First-principles data

| Formula | Symmetry | Method | Result |
|---|---|---|---|
| Al3Li3O8Si | R-3m | r²SCAN | electron mass (in the ab plane) 0.44 m_e; electron mass (along c) 0.60 m_e |
| BiCuF5 | C2/c | r²SCAN | electron mass (at 4° from the normal to the bc plane) 1.9 m_e; electron mass (at 4° from c) 11 m_e; electron mass (along b) 23 m_e |
| FRbS2Th | P21/m | r2SCAN+rVV10 | electron mass (along b) 0.85 m_e; electron mass (along c) 1.0 m_e |
| AsRhS | Pca21 | r²SCAN | electron mass (along c) 0.49 m_e; electron mass (along a) 0.63 m_e; electron mass (along b) 0.99 m_e |